DFT results

[r2SCAN on r2SCAN+rVV10 geometries] α-cristobalite SiO2(101) with 4.9 single silanols per nm², adsorbed product of the step Mg-O-H* + Hf(NMe2)4 → Mg-O-Hf(NMe2)3* + HNMe2 (earlier: MgCp2 binds at O-H and loses Cp as CpH, then H2O replaces the grafted group's Cp with OH, releasing CpH), coverage 0.61 per nm² (remark: the product may have lower forms): ΔE_vac (adsorbate-covered minus adsorbate-free surface) = -0.81 eV
[r2SCAN on r2SCAN+rVV10 geometries] hydroxylated α-Al2O3(0001), with 15.3 bridging OH per nm², intact adsorbed AlCl3, coverage 0.73 per nm²: ΔE_vac (adsorbate-covered minus adsorbate-free surface) = 1.22 eV
[r2SCAN on r2SCAN+rVV10 geometries] hydroxylated m-HfO2(-111) slab with 2.3 singly coordinated and 2.3 bridge-bonded OH groups per nm² of surface, reacted EtCOOH (split into C3H5O2 (on Hf) and H (on O)), θ = 0.76 nm⁻² (remark: other products may be lower): ΔE_vac (adsorbate-covered minus adsorbate-free surface) = -0.57 eV
[r2SCAN on r2SCAN+rVV10 geometries] clean (100) surface of silicon with p(2×2) ordering of buckled dimers, intact adsorbed EtOH, θ = 0.85 nm⁻²: ΔE_vac (adsorbate-covered minus adsorbate-free surface) = -0.92 eV